{"compound": "ordered W0.5Mo0.5AsBr", "space_group": "P3m1", "system": "(0001) biaxial strain, ε = -1%", "method": "TASK", "calculated VBM–CBM gap [eV]": 0.81}
{"compound": "Sc7BiO4Te8", "space_group": "I4mm", "method": "HLE17", "calculated VBM–CBM gap [eV]": 0.00}
{"compound": "Sc5Ge3", "space_group": "P6_3/mcm", "system": "uniaxially strained by +1.6% along [1-100]", "method": "PBEsol", "calculated VBM–CBM gap [eV]": 0.00}
{"compound": "RbNiO6I", "space_group": "P312", "system": "at 3 gigapascals", "method": "DD-RSH-CAM", "calculated VBM–CBM gap [eV]": 4.77}
{"compound": "In2CaF4", "space_group": "I4/mmm", "method": "r2SCAN+rVV10", "calculated VBM–CBM gap [eV]": 0.98}
{"compound": "C6H4ClNO", "space_group": "P21", "method": "DD-r2SCANH", "calculated VBM–CBM gap [eV]": 3.38}
{"compound": "Li4ZrS4", "space_group": "I-42m", "method": "DD-RSH-CAM", "calculated VBM–CBM gap [eV]": 4.77}
{"compound": "titanium monoxide", "space_group": "P-62m", "system": "(0001) biaxial strain, ε = -0.75%", "method": "HSE03", "calculated VBM–CBM gap [eV]": 0.00}